Computed values

PET-OMat-S (machine-learned potential) predicts that IrNi7Si8 (Cm) (ε_biax = +2% in the (001) plane) has a volume of 12.7 Å³/atom.

DFT (PBEsol) predicts that Co2Cu (P4/mmm) (remark: doubtful: it includes the strain energy of another functional's geometry) has a formation energy of 0.85 eV/atom.

DFT (PBE) predicts that AlCr4CuS8 (F-43m) (ε_biax = -1.5% in the (001) plane) has a magnetic moment of 0.85 μB/atom.

r2SCAN meta-GGA predicts that ordered Hf0.75Zr0.25N (Imm2) (under uniaxial strain of +2% in the [010] direction) has a lattice constant a of 3.136 Å, a lattice constant b of 11.08 Å, a lattice constant c of 5.433 Å, a density of 12.01 g/cm³, a mean distance to the nearest neighbour of 2.267 Å and a shortest distance from Hf to its first shell of neighbours of 2.260 Å.

DFT (PBE) predicts that Tl3SbTe3 (R3m) has a hole mass (harmonic mean over directions) of 0.779 m_e.

GFN1-xTB (tight binding) gives Ge4Si3 (R3m) (ε_biax = -2.4% in the (0001) plane) a volume of 22.5 Å³/atom.

r2SCAN+D3(BJ) predicts that Br2CdHNa (Pmmm) has a hole mass (harmonic mean over directions) of 0.830 m_e.

DFT (PBEsol) gives AuInO (Cmme) a density of 9.210 g/cm³, a mean distance to the nearest neighbour of 2.119 Å, a lattice constant a of 6.199 Å and a lattice constant c of 4.494 Å.

PBE+D3 gives ordered In0.8Al0.2N (C2/m) (ε_biax = -1% in the (001) plane) a hole mass (harmonic mean over directions) of 0.500 m_e.

HSE06@PBE gives a sheet of GeSb4Se4SnTe4 (remark: doubtful: the step to a band edge, which was taken from another method's bands, may not hold here) a calculated smallest direct gap of 0.329 eV.

SCAN gives NbC (P63/mmc) a density of states within about 0.2 eV of the Fermi level of 0.394 states/eV per atom and a mean Fermi velocity of 5.445 10⁵ m/s.

DFT (PBEsol) predicts that HfO6Sr2Ti (Amm2) has an electron effective mass of 2.24 m_e.